ZnScGaO4 (space group P4122) (gap: G0W0) was studied in G0W0@r²SCAN, where its computed G0W0 direct quasiparticle gap equals 5.66 eV.
barium dititanate (BaTi2O5) (space group C2) was studied in G0W0@r²SCAN, where its computed G0W0 direct quasiparticle gap equals 4.61 eV.
Rb2LiScCl6 (space group Fm-3m) was studied in G0W0@r²SCAN, where its computed G0W0 direct quasiparticle gap equals 7.19 eV.
SnO(SO4) (space group C2/c) was studied in G0W0@r²SCAN, where its computed G0W0 direct quasiparticle gap equals 6.12 eV.
Within G0W0@r²SCAN, SrNdAlO4 (space group I4mm) (remark: 4f levels left out) is found to have a computed G0W0 direct quasiparticle gap of 5.93 eV.
Within G0W0@r²SCAN, sodium tetrachloroindate (NaInCl4) (space group C2/m) (gap: G0W0) is found to have a computed G0W0 direct quasiparticle gap of 6.07 eV.
Within G0W0@r²SCAN, CoAsS (space group Pca21) is found to have a computed G0W0 direct quasiparticle gap of 1.66 eV.
Within G0W0@r²SCAN, defect chalcopyrite zinc aluminum selenide (gap: G0W0) is found to have a computed G0W0 direct quasiparticle gap of 3.98 eV.
SmAlH6 (space group R-3m) was studied in G0W0@r²SCAN (remark: 4f levels left out), where its computed G0W0 direct quasiparticle gap equals 4.57 eV.
Sr3GeO (space group Pnma) was studied in G0W0@r²SCAN, where its computed G0W0 direct quasiparticle gap equals 0.99 eV.
orthorhombic calcium zirconate (space group Pnma) (gap: G0W0) was studied in G0W0@r²SCAN, where its computed G0W0 direct quasiparticle gap equals 6.27 eV.